First-principles data

With r2SCAN+U+rVV10, we obtain for Rb2CrCl4 in I4/mmm, no. 139 a normalized volume derivative of the magnetic moment, (V/M)(dM/dV) of 0.06 and a bulk modulus (K) of 26.2 GPa.
With r2SCAN meta-GGA, we obtain for Sr2CuRuO6 in I4/m, no. 87 a normalized volume derivative of the magnetic moment, (V/M)(dM/dV) of -0.06 and a bulk modulus (K) of 133 GPa.
Calculations on YFeC2 in Cc, no. 9 with r2SCAN meta-GGA yield a normalized volume derivative of the magnetic moment, (V/M)(dM/dV) of 1.75 and a bulk modulus (K) of 161 GPa.
With r2SCAN meta-GGA, we obtain for YbP5 in P21/m, no. 11 a normalized volume derivative of the magnetic moment, (V/M)(dM/dV) of 1.22 and a bulk modulus (K) of 45.6 GPa.
With r2SCAN meta-GGA, we obtain for CoRh3As4 in Pm a normalized volume derivative of the magnetic moment, (V/M)(dM/dV) of 2.39 and a bulk modulus (K) of 159 GPa.
With r2SCAN+U, we obtain for SrMn3(BO3)4 in C2 a normalized volume derivative of the magnetic moment, (V/M)(dM/dV) of 0.46 and a bulk modulus (K) of 145 GPa.
With r2SCAN meta-GGA, we obtain for Sr2Ni2GeN in Immm, no. 71 a normalized volume derivative of the magnetic moment, (V/M)(dM/dV) of 0.71 and a bulk modulus (K) of 73.2 GPa.
With r2SCAN meta-GGA, we obtain for Ta5Cr4Fe in P4/mmm a normalized volume derivative of the magnetic moment, (V/M)(dM/dV) of 3.66 and a bulk modulus (K) of 211 GPa.
Calculations on Ni2Mn3Sb(PO4)6 in P1, no. 1 with r2SCAN+U yield a normalized volume derivative of the magnetic moment, (V/M)(dM/dV) of 0.14 and a bulk modulus (K) of 132 GPa.
With r2SCAN meta-GGA, we obtain for CuTi2Se4 in Fd-3m a normalized volume derivative of the magnetic moment, (V/M)(dM/dV) of 1.21 and a bulk modulus (K) of 82.5 GPa.
With r2SCAN meta-GGA, we obtain for CaMnFeSi2 in I-4m2, no. 119 a normalized volume derivative of the magnetic moment, (V/M)(dM/dV) of 1.17 and a bulk modulus (K) of 84.4 GPa.
With r2SCAN meta-GGA, we obtain for Y4AuC2Bi in P-6m2, no. 187 a normalized volume derivative of the magnetic moment, (V/M)(dM/dV) of 2.60 and a bulk modulus (K) of 85.5 GPa.
With r2SCAN meta-GGA, we obtain for TaMn3Rh4 in P4/mmm, no. 123 a normalized volume derivative of the magnetic moment, (V/M)(dM/dV) of 0.27 and a bulk modulus (K) of 196 GPa.
With r2SCAN meta-GGA, we obtain for Ba2MnZn2As2O2 in I4/mmm, no. 139 a normalized volume derivative of the magnetic moment, (V/M)(dM/dV) of 0.15 and a bulk modulus (K) of 63.2 GPa.
Calculations on AgMnSnSe4 in Imma with r2SCAN meta-GGA yield a normalized volume derivative of the magnetic moment, (V/M)(dM/dV) of 0.55 and a bulk modulus (K) of 59.4 GPa.
Calculations on Zr6NiRu5 in Immm, no. 71 with r2SCAN meta-GGA yield a normalized volume derivative of the magnetic moment, (V/M)(dM/dV) of 1.82 and a bulk modulus (K) of 181 GPa.
With r2SCAN meta-GGA, we obtain for Mo8Cr in I4/mmm a normalized volume derivative of the magnetic moment, (V/M)(dM/dV) of 8.36 and a bulk modulus (K) of 245 GPa.
With r2SCAN meta-GGA, we obtain for FeSi2 in C2/m, no. 12 a normalized volume derivative of the magnetic moment, (V/M)(dM/dV) of 13.4 and a bulk modulus (K) of 175 GPa. Experimentally, FeSi2 (Cmce) has a bulk modulus of 243.5 GPa.
Calculations on Ni3Ga2S2 in R-3m, no. 166 with r2SCAN meta-GGA yield a normalized volume derivative of the magnetic moment, (V/M)(dM/dV) of 6.19 and a bulk modulus (K) of 93.3 GPa.
With r2SCAN meta-GGA, we obtain for NiPdPtCu in P4mm, no. 99 a normalized volume derivative of the magnetic moment, (V/M)(dM/dV) of 0.48 and a bulk modulus (K) of 200 GPa.
Calculations on FeCoAlSi in Pmmm with r2SCAN meta-GGA yield a normalized volume derivative of the magnetic moment, (V/M)(dM/dV) of 6.84 and a bulk modulus (K) of 228 GPa.
Calculations on wilkmanite (Ni3Se4) with r2SCAN meta-GGA yield a normalized volume derivative of the magnetic moment, (V/M)(dM/dV) of 2.27 and a bulk modulus (K) of 79.1 GPa.
Calculations on Sr2MnAlO5 in Ima2 with r2SCAN+U yield a normalized volume derivative of the magnetic moment, (V/M)(dM/dV) of 0.21 and a bulk modulus (K) of 129 GPa.
Calculations on Fe2Ir3 in R-3m with r2SCAN meta-GGA yield a normalized volume derivative of the magnetic moment, (V/M)(dM/dV) of 0.80 and a bulk modulus (K) of 273 GPa.
Calculations on ThMn2Si2 in I4/mmm, no. 139 with r2SCAN meta-GGA yield a normalized volume derivative of the magnetic moment, (V/M)(dM/dV) of 0.91 and a bulk modulus (K) of 105 GPa.
With r2SCAN meta-GGA, we obtain for YMg6Zr in P4/mmm, no. 123 a normalized volume derivative of the magnetic moment, (V/M)(dM/dV) of 0.33 and a bulk modulus (K) of 48.0 GPa.
With r2SCAN+rVV10, we obtain for Ta2NbSe2S4 in Cm, no. 8 a normalized volume derivative of the magnetic moment, (V/M)(dM/dV) of 0.74 and a bulk modulus (K) of 35.8 GPa.
Calculations on CaCoTeO5 in C2/c, no. 15 with r2SCAN+U yield a normalized volume derivative of the magnetic moment, (V/M)(dM/dV) of 0.02 and a bulk modulus (K) of 63.5 GPa.
With r2SCAN meta-GGA, we obtain for Hf3Co2Zn3 in P-62m, no. 189 a normalized volume derivative of the magnetic moment, (V/M)(dM/dV) of 4.15 and a bulk modulus (K) of 126 GPa.
Calculations on Mn11Ge8 in Pnma, no. 62 with r2SCAN meta-GGA yield a normalized volume derivative of the magnetic moment, (V/M)(dM/dV) of 1.05 and a bulk modulus (K) of 85.1 GPa.
Calculations on In2CrTe4 in P-3m1, no. 164 with r2SCAN+rVV10 yield a normalized volume derivative of the magnetic moment, (V/M)(dM/dV) of 0.27 and a bulk modulus (K) of 28.0 GPa.
Calculations on LaMnSiN in P4/nmm, no. 129 with r2SCAN meta-GGA yield a normalized volume derivative of the magnetic moment, (V/M)(dM/dV) of 1.99 and a bulk modulus (K) of 105 GPa.